Calculated properties

Calculations on Mg2CdSe2Te in Cmc21 with r²SCAN+D3(BJ) yield a CBM effective mass of 0.19 m_0.

With LDA+SOC, we obtain for Sb$_{2}$GaN$_{2}$As in P3m1, #156 (keeping the In$_{2}$GaN$_{2}$As lattice) a D(E) averaged from about 0.2 eV below to about 0.2 eV above E$_{F}$ of 0.387 states/eV per atom.

In experiments on AgI (cubic), the band gap is 2.8 eV. Calculations on AgI in Cmme, #67 with evGW0@r²SCAN yield a calculated band gap of 3.44 eV.

With rSCAN, we obtain for Hf$_{2}$TiRh in P4/mmm, #123 (keeping the Hf$_{2}$ZrRh lattice) (remark: doubtful) an avg. Fermi velocity v$_{F}$ of 2.604 10⁵ m/s.